Task: estimate the r²SCAN+rVV10 result for Tl2HgSe2 [Cmc21].
Answer: calculated density 8.35 g/cm³, formation energy with respect to competing phases 39 meV atom⁻¹ and E_coh 2.48 eV/atom